| formula | system | method | remark | result |
|---|---|---|---|---|
| gas-phase DI channel e⁻ + TiCl3(OAc) → 2e⁻ + TiCl2(OAc)⁺ + Cl | - | PBE0-D3(BJ)//ωB97X-D3(BJ) | not checked against measurements | thermochemical threshold energy at 0 K 11.12 eV |
| amorphous Al2O3 on an amorphous InGaZn4O7 substrate | C on O's site with added H (charge +3; 1.8 Å into the amorphous InGaZn4O7 from the interface; nearest its centre are C at 0.6 Å, H at 0.6 Å and O at 1.5 Å) in a stack | PBEsol on HSE06 geometries | atoms' shifts narrowly missed their lab check; one small model of the interface; includes a wider rearrangement of the stack; a lower structure may be missing | initial-state O 1s binding-energy shift caused by the defect (one atom 1.5 Å from the defect's centre) 2.69 eV; initial-state Zn 2p binding-energy shift caused by the defect (one atom 2.3 Å from the defect's centre) 0.81 eV; initial-state Zn 2p binding-energy shift caused by the defect (one atom 2.4 Å from the defect's centre) 1.33 eV; initial-state Zn 2p binding-energy shift caused by the defect (one atom 2.6 Å from the defect's centre) 1.11 eV; initial-state O 1s binding-energy shift caused by the defect (one atom 2.9 Å from the defect's centre, the lower in value of 2 sorts there) -0.04 eV; initial-state O 1s binding-energy shift caused by the defect (one atom 2.9 Å from the defect's centre, the higher in value of 2 sorts there) 0.42 eV |
| zircon-type HfSiO4 | La_Hf, atoms exchanged with reservoirs of the pure elements | rev-vdW-DF2 with HSE06 band edges | not checked against measurements | formation energy with Fermi level in mid gap 1.93 eV; most stable charge with Fermi level in mid gap -1 e |
| freestanding anatase-phase (I41/amd) TiO2 nanosheet with (101) faces and 3 cation layers | adsorbate-free | PBEsol on r2SCAN+rVV10 geometries | not checked against measurements; these methods wrongly put other TiO2 phases below rutile | energy relative to the bulk rutile (P42/mnm) phase 164.1 meV per cation; energy of the crystal that it was cut from relative to the bulk rutile (P42/mnm) phase -63.4 meV per cation |